DFT-r2SCAN predicts that FeAsO [P21/c, #14] has an elastic constant (C46) of -8.9 GPa. DFT-r2SCAN gives Sr2Ag7In [P-4m2, #115] a reflectance (450 nm) of 73 %, a reflectance (550 nm) of 74 %, a reflectance (633 nm) of 79 % and a reflectance (650 nm) of 80 %. DFT-r2SCAN gives Ba2BiRhO6 [Fm-3m] a calculated band gap with spin-orbit coupling of 0.00 eV. DFT-HSE06 gives CsRb2VO4 [Pmn21, #31] a calculated band gap of 4.98 eV. DFT-r2SCAN gives Sc3Ir2Ag [P4/mmm] a resistivity times mean free path along worst axis of 21.3 ×10⁻¹⁶ Ω m². DFT-r2SCAN predicts that the Mössbauer signal from 99Ru nuclei in PrRuGe [P4/nmm, #129] has an isomer shift against Ru metal (Ru) of -0.40 mm/s, a quadrupole coupling (Ru) of 0.24 mm/s, a field gradient Vzz (Ru) of 3.07 ×10²¹ V/m² and a field gradient's asymmetry (Ru) of 0.00. DFT-r2SCAN predicts that La3Zn3Al8 [Immm, #71] has a states at the Fermi level per eV per atom of its element (La 5d) of 0.78, a states at the Fermi level per eV per atom of its element (La 4f) of 0.080, a states at the Fermi level per eV per atom of its element (Zn 3d) of 0.017 and a states at the Fermi level per eV per atom of its element (Al 3p) of 0.22. DFT-r2SCAN gives TiIr4Zn2Sn [P4/mmm, #123] a states at the Fermi level of 0.24 per eV per atom. DFT-r2SCAN gives SrCu [Pnma, #62] a calculated band gap of 0.00 eV. DFT-r2SCAN gives LaPdSn2 [Cmcm, #63] a density of 7.90 g/cm³. DFT-r2SCAN gives LiPb2PdO6 [P21/c] a states at the Fermi level of 0.29 per eV per atom. DFT-r2SCAN gives HfZrGe4 [Amm2] a mean Bader charge (Hf) of 1.52 e, a mean Bader charge (Zr) of 1.47 e and a mean Bader charge (Ge) of -0.75 e.